[r2SCAN] rhombohedral Nd2GaTe (space group R-3m, no. 166): volume = 30.5 Å³ per atom
[r2SCAN] rhombohedral Fe53Bi (space group R32, no. 155): volume = 12.5 Å³ per atom